Simulation summary

Ag3 Al1 Ca2 (space group #194) / r²SCAN / bulk modulus K 63 GPa